DFT results

[DD-r2SCANH with spin-orbit coupling] orthorhombic CdSeO₄ (cadmium selenate) (space group Pmn2₁): minimum direct energy gap less the fundamental gap with the dielectric-dependent hybrid DD-r²SCANH = 0.16 eV
[LDA] hexagonal NiSrSb (space group P-6m2), compare: mixture: computed E_g (LDA) = 0.00 eV
[optB86b-vdW] PdPtHfS6 (space group Cm): mass density = 6.21 g/cm³, formation energy with respect to competing phases = 169 meV/atom, electronic DOS g(E_F) = 0.40 per eV per atom
[r2SCAN+rVV10] CdAs2 (space group I4122): mass density = 5.83 g/cm³, E_coh per atom = 2.62 eV atom⁻¹; vs experiment: density 5.8 g/cm³ (directly measured)
[r2SCAN] cubic Pt₃Nb₁₃ (space group Fm-3), wavelength: 633, thickness: 10: smallest principal plasma frequency ħω_p = 2.55 eV, R at 633 nm = 69 %, Q_LSP (−ε′/ε″) at 633 nm = 0.30, perceptual lightness L* = 86, a* = 0.00, CIE 1976 colour parameter b* = 2
[r2SCAN] tetragonal BeLi₂SiS₄ (space group I-4): TD-DFT optical penetration depth δ_p at λ = 30.4 nm = 363.9 nm, TD-DFT optical penetration depth δ_p at λ = 58.4 nm = 20.1 nm, 30.4 nm reflectivity calculated with time-dependent DFT = 0.21 %, 58.4 nm reflectivity calculated with time-dependent DFT = 9.8 %, 1/e absorption depth at 30.4 nm normalised to that at 58.4 nm = 18.1
[anisotropic Eliashberg theory in PBEsol] cubic HgSr (space group Pm-3m): T_c obtained by solving the anisotropic Eliashberg equations = 0.0 K
[r2SCAN+rVV10] monoclinic Sn₂Tl₂S₃ (space group C2/c): electron DOS mass = 0.39 m_0, electron effective mass in the lightest direction = 0.20 m_0, heaviest principal electron mass = 0.85 m_0, CB to CB+1 separation ΔE at the CBM k-point = 0.52 eV, hole density-of-states effective mass = 1.51 m_0, hole effective mass in the lightest direction = 0.37 m_0